Calculated properties

At the DD-r²SCAN level, a Sc-for-In substitution in c-In₂O₃ (In site surrounded by 6 O atoms averaging 2.19 Å away, m_tot(q = +1) = 1 μB, m_tot(q = 0) = 0 μB) (remark: from an extrapolated curve; such barriers missed their lab check, and real ones can be far lower) shows a Marcus capture barrier (electron capture at charge +1) of 0.70 eV. At the r²SCAN level, an Au-for-Si substitution in 4H-SiC (P6₃mc, #186) (at the h site of Si, total magnetic moment 2 μ_B for q = -1 and 1 μ_B for q = -2) (remark: such barriers missed their lab check, and real ones can be far lower) shows a Marcus capture barrier (electron capture at charge -1) of 0.29 eV. According to r²SCAN, N in an interstitial position next to H in an interstitial position in monoclinic HfO₂ (total magnetic moment 0 μB for q = 0 and 1 μB for q = -1) (remark: one charge is never the lowest (negative U); the host also self-traps holes; from an extrapolated curve; such barriers missed their lab check, and real ones can be far lower) has a Marcus capture barrier (hole capture at charge -1) of 0.00 eV. According to HSE06, Au in an interstitial position in quartz (SiO₂) (P3₂21, #154) (total spin moment of 1 μB in the 0 charge state and 0 μB in the -1 charge state, with a metastable structure in the 0 charge state) (remark: one charge is never the lowest (negative U); such barriers missed their lab check, and real ones can be far lower) has a Marcus capture barrier (hole capture at charge -1) of 1.24 eV. According to DD-r²SCAN, Ni in an interstitial position in GaN (total magnetic moment 1 μB for q = +1 and 0 μB for q = 0) (remark: such barriers missed their lab check, and real ones can be far lower) has a Marcus capture barrier (electron capture at charge +1) of 0.01 eV and a Marcus capture barrier (hole capture at charge 0) of 0.96 eV. At the HSE06 level, Cu on Hf's site in HfZrO4 (Pc) (net spin 1 μB at charge -2 and 0 μB at charge -3) (remark: the host also self-traps holes; such barriers missed their lab check, and real ones can be far lower) shows a Marcus capture barrier (hole capture at charge -3) of 1.50 eV. According to HSE06, a Ga-vacancy complex in Ge (total magnetic moment 0 μB for q = -1 and 1 μB for q = -2) (remark: the spin is unsure; other motions may carry the capture; depends on the cell's size; such barriers missed their lab check, and real ones can be far lower) has a Marcus capture barrier (hole capture at charge -2) of 0.65 eV. At the r²SCAN level, Os on Si's site in β-Si3N4 (P63/m) (net spin 0 μB at charge 0 and 1 μB at charge -1) (remark: the carrier changes its orbital on the way; such barriers missed their lab check, and real ones can be far lower) shows a Marcus capture barrier (electron capture at charge 0) of 0.55 eV, a classical capture barrier from the configuration-coordinate curves (hole capture at charge -1) of 1.58 eV and a Marcus capture barrier (hole capture at charge -1) of 1.43 eV. According to HISS, an As-for-O substitution in monoclinic Ga₂O₃ (3-fold Ga-coordinated O site, mean distance 1.87 Å, total magnetic moment 1 μB for q = +2 and 0 μB for q = +1, metastable configuration for q = +2) (remark: one charge is never the lowest (negative U); such barriers missed their lab check, and real ones can be far lower) has a Marcus capture barrier (electron capture at charge +2) of 1.15 eV. At the r²SCAN level, B on Ge's site next to a vacancy of Si in zinc-blende SiGe (F-43m) (an ordered alloy, net spin 1 μB at charge 0 and 2 μB at charge -1) (remark: the spin is unsure; such barriers missed their lab check, and real ones can be far lower) shows a Marcus capture barrier (electron capture at charge 0) of 0.77 eV and a Marcus capture barrier (hole capture at charge -1) of 0.13 eV. At the DD-r²SCAN level, Rh on a lattice site in Si (total magnetic moment 0 μB for q = +1 and 1 μB for q = 0) (remark: such barriers missed their lab check, and real ones can be far lower) shows a Marcus capture barrier (electron capture at charge +1) of 0.27 eV, a classical capture barrier from the configuration-coordinate curves (hole capture at charge 0) of 0.40 eV and a Marcus capture barrier (hole capture at charge 0) of 0.25 eV. According to HISS, a Ca-for-Al substitution in AlN (total magnetic moment 1 μB for q = 0 and 0 μB for q = -1) (remark: such barriers missed their lab check, and real ones can be far lower) has a Marcus capture barrier (hole capture at charge -1) of 0.08 eV. At the r²SCAN level, Mo on a lattice site in diamond (C) (total magnetic moment 1 μB for q = +1 and 2 μB for q = 0) (remark: other motions may carry the capture; such barriers missed their lab check, and real ones can be far lower) shows a Marcus capture barrier (hole capture at charge 0) of 0.09 eV. According to HISS, P on O's site in alpha-Al2O3 (R-3c) (net spin 0 μB at charge +7 and 1 μB at charge +6) (remark: it has rearranged away from the named sites; one charge is never the lowest (negative U); the same atoms are lower as another defect; an unsure charge correction; such barriers missed their lab check, and real ones can be far lower) has a Marcus capture barrier (electron capture at charge +7) of 1.60 eV, a classical capture barrier from the configuration-coordinate curves (hole capture at charge +6) of 0.57 eV and a Marcus capture barrier (hole capture at charge +6) of 0.68 eV. According to r²SCAN, a Rh-for-Zr substitution in monoclinic ZrO₂ (total magnetic moment 1 μB for q = -2 and 0 μB for q = -3) (remark: one charge is never the lowest (negative U); the host also self-traps holes; such barriers missed their lab check, and real ones can be far lower) has a Marcus capture barrier (hole capture at charge -3) of 1.70 eV. According to HSE06, a missing P atom in InP (total magnetic moment 0 μB for q = +3 and 1 μB for q = +2) (remark: one charge is never the lowest (negative U); such barriers missed their lab check, and real ones can be far lower) has a Marcus capture barrier (electron capture at charge +3) of 0.08 eV, a classical capture barrier from the configuration-coordinate curves (hole capture at charge +2) of 0.00 eV and a Marcus capture barrier (hole capture at charge +2) of 0.00 eV.